The recoil ejection of NH3 from the surface of mixed NH₂/NH₃-terminated GaN(0001), 3:1 NH₂:NH₃ over the top Ga atoms (kick along the outward normal to the group NH3 as a whole, which has 1 N-Ga bond to the surface and whose N lies 0.55 Å below the highest atom, 1.05 nm² cell at 0 K, one trajectory after a recoil of 2.521 eV) was studied in r²SCAN molecular dynamics (remark: may be off, as the trajectory didn't conserve energy well), where its restoring force on NH₃ at 10.3 fs equals 1.79 eV/Å, its restoring force on NH₃ at 23.8 fs equals 1.15 eV/Å, its restoring force on NH₃ at 40.3 fs equals 0.43 eV/Å, its restoring force on NH₃ at 59.8 fs equals 0.23 eV/Å, its restoring force on NH₃ at 82.3 fs equals 0.19 eV/Å and its restoring force on NH₃ at 107.8 fs equals 0.09 eV/Å.